DFT results

CH<sub>3</sub> on Mo(110) with 8.9 preadsorbed Cl atoms per nm², 1.12 nm² cell / optB88-vdW//rev-vdW-DF2 (remark: the same calculation in rev-vdW-DF2 missed its lab check on clean surfaces; the layer rearranges into a higher form than its reference, and a lower one may exist) / adsorbate binding energy (negative = attractive): -1.02 eV / ΔΔE_ads vs. clean surface (positive = weaker binding): 1.56 eV
NiSi [Pnma], C bound to the Ni vacancy, C next to 4 Si and 1 Ni, including the vacancy's formation, C taken from diamond, removed Ni referred to the pure element / r2SCAN+rVV10 on rescaled r2SCAN geometries (remark: not checked against measurements) / dissolution energy neglecting zero-point vibrations: 3.39 eV
amorphous In-Ga-Zn oxide (In:Ga:Zn = 1:1:2), Zn atom (bonded to 4 O; 3.36 Å from the defect) at an O vacancy holding two H (charge 0; as two H on metals; the missing O was bonded to 2 In and 2 Zn; nearest metals Zn at 1.8 Å, In at 2.2 Å, In at 2.4 Å, Zn at 2.6 Å and Ga at 3.3 Å) / LAK on r2SCAN geometries (remark: such values missed their lab check; a learned potential made the glass) / ⁶⁷Zn NMR quadrupolar coupling parameter C_Q: -11.8 MHz
o-HfO<sub>2</sub> [Pca2<sub>1</sub>], La replacing Hf neighboring H in an interstitial position (La<sub>Hf</sub>–H<sub>i</sub>), charge -1, spin 1/2, about C1 symmetry, nucleus: O with 4 Hf at 2.10 to 2.29 Å and 1 H at 2.22 Å, 2.22 Å from the atom with the most spin / r2SCAN on HSE06 geometries (remark: this charge is never the stable one; the electron may be partly the host's own) / nuclear quadrupole coupling constant of ¹⁷O: -1.38 MHz / Voronoi spin population of the atom: 0.048 electrons